Computed values

zinc-blende GaAs (space group F-43m), Ir interstitial (Ir_i), in the q = -1 charge state / DFT-r2SCAN / Bader charge of one As atom 3.6 Å from the defect center (higher value of the 2 types at that distance) -0.57 e / q_Bader(As) for one atom 3.7 Å from the defect center -0.60 e / mean Bader charge on 2 Ga atoms at 5.5 Å from the defect centre 0.67 e / q_Bader(Ga) for one atom 5.6 Å from the defect center 0.67 e / q_Bader(As) for one atom 5.8 Å from the defect center -0.66 e
CuAu-I ordered InGaAs2 (space group P-4m2), Pd on the Ga site (Pd_Ga), net charge -1 e, In/Ga ordering on alternate (001) planes, unlike the near-random real alloy / DFT-r2SCAN / mean Bader charge on 3 As atoms at 2.4 Å from the defect centre -0.50 e / q_Bader(As) for one atom 2.5 Å from the defect center -0.52 e / mean Bader charge on 4 In atoms at 4.0 Å from the defect centre 0.69 e / mean Bader charge on 4 In atoms at 4.1 Å from the defect centre 0.69 e / mean Bader charge on 4 Ga atoms at 4.3 Å from the defect centre 0.66 e / q_Bader(As) for one atom 4.9 Å from the defect center -0.70 e